DFT results

1. Bi3O4F (I23): r2SCAN meta-GGA total magnetic moment per atom 0.00 μB per atom
2. Li2Ta7C6N2 (P-3m1): r2SCAN meta-GGA density ρ 11.52 g cm⁻³, decomposition energy (negative if stable) 33 meV per atom, cohesive energy 7.47 eV atom⁻¹, D(E_F) 0.27 per eV per atom
3. Ag12Ti5SnS18 (P3): HSE06 hybrid DFT calculated band gap 1.56 eV
4. CoAsO4 (I4_1md): r2SCAN+U modulus of rigidity 126 GPa, modulus of elasticity in tension 323 GPa
5. Sc2ZrWRu4 (R-3m): DFT-LDA V/N 15.3 Å³/atom
6. YIr(CN)4 (I4/m): r2SCAN meta-GGA formation enthalpy -0.29 eV atom⁻¹
7. MgZnO2 (P4/mmm): r2SCAN meta-GGA m_h* along the lightest direction 0.49 mₑ, largest principal effective mass of holes 1.66 mₑ, splitting between the spin-up and spin-down valence band maxima 0.00 eV, energy separation between the highest and second-highest valence bands at the VBM k-point 0.14 eV
8. Gd3O(CO3)3(OH) (P31c): r2SCAN meta-GGA V/N 11.2 Å³/atom
9. Li7SrCo10Al12 (P4/nmm): r2SCAN meta-GGA V/N 14.7 Å³/atom
10. Ba8Sb5I (I-4): r2SCAN+rVV10 formation enthalpy -1.45 eV atom⁻¹
11. Na6CrO4(O2)2 (P31m): r2SCAN meta-GGA modulus of rigidity 27 GPa, modulus of elasticity in tension 68 GPa
12. Ba4Nb6O13 (I4/mmm): r2SCAN, for its lowest face surface energy 0.47 J/m²
13. MgMnGa2 (P4/mmm), (111) surface plane: r2SCAN meta-GGA WF 3.87 eV
14. silver hydrogen difluoride (AgHF2) (Pa-3), (100) surface plane: r2SCAN meta-GGA E_vac − E_VBM 6.80 eV
15. BaLa2O4 (Cmcm): r2SCAN meta-GGA formation enthalpy -3.39 eV atom⁻¹
16. Ca4Nb2O9 (P2_1/c), (20-1) surface plane: r2SCAN meta-GGA E_surf 1.15 J/m²